Calculated properties

Q: What does DFT-r2SCAN give for AgAsOS (#4)?
A: The calculated band gap is 2.12 eV.

Q: What does DFT-r2SCAN give for CuGaO8W2 (#15)?
A: The calculated band gap is 0.88 eV.

Q: What does DFT-HSE06 give for Ag2HfF7 (C2/c)?
A: The calculated band gap is 0.75 eV.

Task: estimate the DFT-r2SCAN result for Mg6Cu16Si7-type Ge7Ni16Ta6.
Answer: calculated band gap 0.00 eV

Q: What does DFT-HSE06 give for Cl6I2K3U (#12)?
A: The calculated band gap is 1.67 eV.

Task: estimate the DFT-HSE06 result for Bi6FeNb3O18 (#1).
Answer: calculated band gap 3.59 eV

Q: What does DFT-HSE06 give for K3VO2S2 (P21/c)?
A: The calculated band gap is 3.42 eV.

Q: What does DFT-HSE06 give for H2La2STe (#164)?
A: The calculated band gap is 2.50 eV.

Task: estimate the DFT-HSE06 result for ErO14P5 (#62) (remark: 4f levels left out).
Answer: calculated band gap 7.66 eV

Task: estimate the DFT-r2SCAN result for CuIrZr4 (#65).
Answer: calculated band gap 0.00 eV

Task: estimate the DFT-HSE06 result for AmBa2NaO6 (#225).
Answer: calculated band gap 3.78 eV

Task: estimate the DFT-r2SCAN result for AuCuGa (#107).
Answer: calculated band gap 0.00 eV

Task: estimate the DFT-HSE06 result for wolframite-type ScTaO4 (P2/c).
Answer: calculated band gap 5.83 eV

Task: estimate the DFT-HSE06 result for Cu2LaO2Se2Y (#99).
Answer: calculated band gap 2.36 eV

Task: estimate the DFT-HSE06 result for Li2GaBO4 (I-4).
Answer: calculated band gap 6.58 eV

Q: What does DFT-HSE06 give for BaMn2Sn2 (#139)?
A: The calculated band gap is 0.00 eV.